DFT results

| Formula | Space group | System | Functional | Remark | Surface energy [J m-2] |
|---|---|---|---|---|---|
| Sc2Ni2Si | Immm | (100) surface, 7.8 Å film | r2SCAN+rVV10 | - | 2.05 |
| In₃AlAs₄ | P3m1 | (112̄0) slab, 8.4 Å slab | DFT-r2SCAN | - | 0.52 |
| Sc5Co | C2/m | (110) surface, 12.4 Å film | MACE-MPA-0 (machine-learned potential) | - | 1.20 |
| ZrMn6Ge6 | P6/mmm | (10-11) surface, 3.8 Å film | DFT-PBEsol | - | 1.89 |
| ScZrIn | P6₃/mmc | (101̄0) slab, 4.3 Å slab | PET-OMat-S (machine-learned potential) | - | 1.30 |
| TlF | Pmmn | (010) surface, 4.4 Å film | WC | doubtful: it includes the strain energy of another functional's geometry | 0.18 |
| CaPdGe | P2₁/c | (010) slab, 11.4 Å slab | DFT-PBEsol | - | 1.14 |
| Pd₂Al | Pnma | (001) slab, 11.7 Å slab | r2SCAN+rVV10 | - | 2.08 |
| V5Al2 | C2/m | (001) surface, 6.6 Å film | PET-OMat-S (machine-learned potential) | - | 2.35 |
| B8 AlP | - | (112̄0) slab, 7.2 Å slab | OFR2 | - | 0.71 |
| Rh2Co | P-3m1 | (10-10) surface, 4.6 Å film | PET-OMat-S (machine-learned potential) | - | 2.30 |
| FeRh₂In | Fm3̄m | (110) slab, 6.5 Å slab | vdW-DF-cx | doubtful: it includes the strain energy of another functional's geometry | 1.95 |
| In3B2PAs4 | Imm2 | (100) surface, 5.7 Å film | DFT-r2SCAN | - | 0.56 |
| Mg₆In₂N | Fm3̄m | (111) slab, 15.3 Å slab | DFT-r2SCAN | - | 0.64 |
| BaCd2 | Imma | (110) surface, 11.0 Å film | DFT-HSE06 | doubtful: it includes the strain energy of another functional's geometry | 0.57 |
| Zr3ZnN | Cmcm | (110) surface, 6.4 Å film | HSEsol | doubtful: it includes the strain energy of another functional's geometry | 2.32 |
| CoAg2Cu | R3m | (11-20) surface, 8.1 Å film | DFT-HSE06 | doubtful: it includes the strain energy of another functional's geometry | 0.95 |
| Sc₂InN | P6₃/mmc | (101̄0) slab, 14.0 Å slab | DFT-PBEsol | - | 1.79 |
| Ni₃AgSn₂Bi | Cm | (010) slab, 10.4 Å slab | r2SCAN+rVV10 | doubtful: it includes the strain energy of another functional's geometry | 1.18 |
| V2CrMn | Fm-3m | (110) surface, 6.1 Å film | vdW-DF2 | doubtful: it includes the strain energy of another functional's geometry | 2.64 |
| ReB2-type RuB₂ | P6₃/mmc | (101̄0) slab, 10.0 Å slab | PET-OMAD-S (machine-learned potential) | - | 2.51 |
| Al₃B₂As₅ | Imm2 | (100) slab, 7.4 Å slab | PET-OMat-S+D3(BJ) (machine-learned potential) | - | 0.97 |
| BaV₂F₆ | P3̄1m | (112̄0) slab, 8.3 Å slab | CHGNet 0.3.0 (machine-learned potential) | not the ground state | 0.46 |
| ZrTa₂NbN₄ | P4mm | (110) slab, 4.4 Å slab | DFT-r2SCAN | - | 1.39 |